| crystal | symmetry | functional | result |
|---|---|---|---|
| Ra2BiAt | R-3m | r2SCAN+rVV10 shifted to the HSE06 gap | refractive index for 589 nm light polarised normal to the c axis 2.73; refractive index n in the crystallographic c direction at λ = 589 nm 3.11 |
| La6Au5Ga | Immm | DFT (r2SCAN) | 5d-projected electron count per La site in the occupied bands 2.2; occupied La 5d band center relative to the Fermi level -2.38 eV; 4f-projected electron count per La site in the occupied bands 0.2; occupied La 4f band center relative to the Fermi level -1.90 eV; 5d-projected electron count per Au site in the occupied bands 9.6; occupied Au 5d band center relative to the Fermi level -4.88 eV |
| Fr2NaAcBr6 | Fm-3m | r2SCAN+rVV10 | E_f -2.1 eV/atom |
| Ba2I3Br | C2/m | hybrid DFT (HSE06) | calculated direct band gap 4.92 eV; calculated Eg^SOC 4.56 eV; calculated lowest direct energy gap with spin–orbit effects 4.65 eV |
| Sb3Br2F16 | C2/c | r2SCAN+rVV10 | 2p-projected electron count per F site in the occupied bands 5.6; fluorine 2p band centre (filled states only, valence band top at zero) -3.67 eV |
| MgPt12B4 | Im-3 | DFT (r2SCAN) | dNN(Pt–B) 2.11 angstrom; dNN(Mg–Pt) 2.85 angstrom |
| Ni5AlSi | P4/mmm | DFT (r2SCAN) | dNN(Ni–Si) 2.26 angstrom; dNN(Ni–Al) 2.50 angstrom; nearest-neighbour spacing d(Ni–Ni) 2.50 angstrom |
| Ag2TiTe3O12 | C2/m | hybrid DFT (HSE06) | calculated bandgap energy 2.5 eV |
| C4H12N2O10P2V2 | P21/c | r2SCAN+U+rVV10 shifted to the HSE06 gap | refractive index extrapolated to infinite wavelength 1.70; high-frequency dielectric constant ε∞ 2.90; index of refraction n for 589 nm light 1.72; Δn(λ → ∞) 0.110; refractive-index anisotropy at 589 nm 0.116; Abbe no. 49 |
| Sr4Pd4O11 | P1 | DFT (r2SCAN) | elastic constant C11 170 GPa; elastic constant C12 114 GPa; elastic constant C13 84.9 GPa; elastic constant C22 183 GPa; elastic constant C23 113 GPa; elastic constant C33 261 GPa |
| SrRhBi2 | Cmcm | r2SCAN+rVV10 | dNN(Rh–Bi) 2.62 angstrom; dNN(Sr–Bi) 3.51 angstrom |
| C13H8F2O | C2/c | hybrid DFT (HSE06) | calculated direct band gap 4.05 eV; calculated Eg^SOC 4.05 eV |
| Ca2AlGe2 | C2/m | DFT (r2SCAN) | dNN(Al–Ge) 2.56 angstrom; nearest-neighbour spacing d(Ge–Ge) 2.65 angstrom; dNN(Ca–Ge) 2.92 angstrom |
| Ca3In2 | P4_2/mnm | DFT (r2SCAN) | mean atoms-in-molecules (AIM) basin volume for Ca 19.0 Å3; mean atoms-in-molecules (AIM) basin volume for In 49.6 Å3 |
| CaCr2O(PO4)2 | Pnma | r2SCAN+U | electron effective mass along the b axis 2.8 m₀; electron effective mass along the c axis 42 m₀ |
| NaRhBr4 | C2/m | r2SCAN+rVV10 | valence band DOS mass 3.9 m₀; effective valence band density of states (300 K) 1.9e+20 cm⁻³; E(VB) − E(VB−1) 0.37 eV |
| Fe2MoO4 | C2/m | r2SCAN+U | electron density-of-states effective mass 7.5 m₀; NC (300 K) 5.1e+20 cm⁻³; separation between the lowest conduction band and the next one of the same spin 0.00 eV; energy of the opposite-spin conduction band minimum above the CBM 1.31 eV; effective hole mass 5.8 m₀; valence band DOS mass 6.9 m₀ |
| AgBi(SeO4)2 | I-4 | r2SCAN shifted to the HSE06 gap + spin-orbit coupling | absorption threshold for vertical transitions at α = 1 μm⁻¹ 3.03 eV; calculated absorption edge offset above Eg 0.07 eV; absorption threshold for vertical transitions at α = 10 μm⁻¹ 3.70 eV; linear absorption coefficient (direct transitions, 589 nm) 0.00 per μm; limiting efficiency of a 0.5-micrometre-thick solar cell based on the direct absorption spectrum 4.1 % |
| Sc3Ga2Al | P4/mmm | DFT (r2SCAN) | Sc 3d projected DOS at the Fermi level (states/eV per Sc atom) 0.58; Ga 4s projected DOS at the Fermi level (states/eV per Ga atom) 0.045; Ga 4p projected DOS at the Fermi level (states/eV per Ga atom) 0.13; Al 3p projected DOS at the Fermi level (states/eV per Al atom) 0.11 |
| MgZr2Ru5B2 | P4/mbm | DFT (r2SCAN) | average volume per atom 14 Å^3/atom |
| BiIrTe | P2_1/c | r2SCAN+rVV10 | ⟨ε2^inter⟩ (800–2500 nm) 7.0 |
| Co3InSn5 | P6/mmm | DFT (r2SCAN) | σ_abs/V for a small spherical nanoparticle in water at λ = 400–700 nm 11 μm²/μm³; σ_abs/V for a small spherical nanoparticle in water at λ = 700–1350 nm 3.5 μm²/μm³ |
| C4H16B5NO11 | P1 | r2SCAN+rVV10 | dNN(H–O) 0.98 angstrom; dNN(H–N) 1.02 angstrom; dNN(C–H) 1.09 angstrom; dNN(B–O) 1.35 angstrom; dNN(C–N) 1.50 angstrom |
| Ta2Nb3Mo2 | R-3m | DFT (r2SCAN) | dNN(Nb–Mo) 2.72 angstrom; dNN(Ta–Mo) 2.74 angstrom |